First-principles data

| Crystal | Case | Functional | Remark | Mean bond length ⟨r⟩ of the stretching bonds [Å] |
|---|---|---|---|---|
| amorphous SiO2 with 4.1 OH per nm² | band of the symmetric N-C stretch of CH3 bonded to N (mixed with the rock of CH3 bonded to N; one mode per cell) at the reacting site before the step O-H* + O-SiMe2(NMe2)* → (O)2SiMe2* + HNMe2 (earlier: SiMe2(NMe2)2 binds at O-H and loses NMe2 as HNMe2), 1.5 nm² cell | rev-vdW-DF2 | one small patch, and a learned potential made the glass | 1.474 |
| otherwise clean Si(001)-2×1 | band of the antisymmetric Si-H stretch of SiH2 bonded to Ge and Si (one mode per cell) at the reacting site before the step SiH2* → SiH* + H* (bridging neighbouring atoms of two dimers in one row (Si and Ge)), 2.4 nm² cell | rev-vdW-DF2 | - | 1.503 |